Calculated properties

HSE03 predicts that Au<sub>6</sub>NiBi in P4/mmm has a theoretical E<sub>g</sub> of 0.00 eV.